Calculated properties

Compound & System & Theory & Remark & Etch product desorption energy [eV] \\
\hline
amorphous Al$_2$O$_3$ with 7.2×10¹⁴ F atoms/cm² & reaction Al(hfac)2* + F* → Al vacancy + AlF(hfac)2(g) at a top Al atom (originally bonded to 2 O and 2 F), 1.11 nm² cell & rev-vdW-DF2//r2SCAN+rVV10 & not checked against measurements; a state may be metastable; crowded by its periodic images; one patch of a glass that a learned potential made; the surface is metastable, as it has a lower form & 2.34 \\
β-ZrF$_4$ ($\bar{1}$11) surface & reaction Zr(CH3)3* + F* → Zr vacancy + ZrF(CH3)3(g) at a top Zr atom (originally bonded to 6 F), 1.80 nm² cell & ωB97M-V//r2SCAN+rVV10 & not checked against measurements & 1.96 \\
amorphous HfF$_4$ (a-HfF$_4$) & reaction Hf(hfac)3* + F* → Hf vacancy + HfF(hfac)3(g) at a top Hf atom (originally bonded to 6 F), 1.39 nm² cell & ωB97M-V//r2SCAN+rVV10 & not checked against measurements; a state may be metastable; crowded by its periodic images; includes a rearrangement of the surface; one site of one small amorphous model & 2.66 \\
chlorinated monoclinic HfO2(-111), with 9.2 Cl per nm² & reaction HfBr3* + Cl* → Hf vacancy + HfClBr3(g) at a top Hf atom (originally bonded to 4 O and 3 Cl), 1.31 nm² cell & r2SCAN+rVV10 & not checked against measurements; includes the strain of a crowded layer; may include a rearrangement of the surface & 1.51 \\
amorphous AlF$_3$ (a-AlF$_3$) & reaction AlI2* + F* → Al vacancy + AlFI2(g) at a top Al atom (originally bonded to 5 F), 1.39 nm² cell & r2SCAN+rVV10 & not checked against measurements; one site of one small amorphous model & 3.82 \\
bare bixbyite In$_2$O$_3$(111) surface & reaction InCl3(PEt3)* + 3 H* (on O) → In vacancy holding 3 H + InCl3(PEt3)(g) at a top In atom (originally bonded to 5 O), 1.78 nm² cell & ωB97M-V//r2SCAN+rVV10 & not checked against measurements; a state may be metastable; the last uptake includes an O atom's return to its site & 2.98 \\
β-ZrF$_4$ (100) surface & reaction Zr(CH3)2* + 2 F* → Zr vacancy + ZrF2(CH3)2(g) at a top Zr atom (originally bonded to 6 F), 1.54 nm² cell & r2SCAN+rVV10 & not checked against measurements & 3.28 \\
GaF$_3$(01$\bar{1}$2) with an extra GaF$_3$ formula unit & reaction Ga(acac)* + 2 F* → GaF2(acac)(g) at the added Ga atom (originally bonded to 6 F), 2.01 nm² cell & ωB97M-V//r2SCAN+rVV10 & not checked against measurements & 2.67 \\
fluorinated β-Ga2O3(010), with 11.6 F per nm² & reaction Ga(OiPr)* + 2 F* → Ga vacancy + GaF2(OiPr)(g) at a top Ga atom (originally bonded to 3 F and 2 O), 1.37 nm² cell & ωB97M-V//r2SCAN+rVV10 & not checked against measurements; the surface is metastable, as it has a lower form & 5.57 \\
fluorinated wurtzite ZnO(10-10), with 11.9 F per nm² & reaction ZnH2* → Zn vacancy + ZnH2(g) at a top Zn atom (originally bonded to 4 F and 1 O), 1.34 nm² cell & r2SCAN+rVV10 & not checked against measurements; a state may be metastable; the surface is metastable, as it has a lower form & 2.02 \\
(10$\bar{1}$4) surface of NiCl$_2$ & reaction Ni(py)* + 2 Cl* → Ni vacancy + NiCl2(py)(g) (py = pyridine) at a top Ni atom (originally bonded to 5 Cl), 1.44 nm² cell & RPBE//r2SCAN+rVV10 & not checked against measurements & 1.13 \\
fluorinated bixbyite Y$_2$O$_3$(111), F areal density 3.1 × 10¹⁴ cm⁻² & reaction YCl3* → Y vacancy + YCl3(g) at a top Y atom (originally bonded to 3 O and 3 F), 1.94 nm² cell & HSE06-D3(BJ)//r2SCAN+rVV10 & not checked against measurements; a state may be metastable & 8.84 \\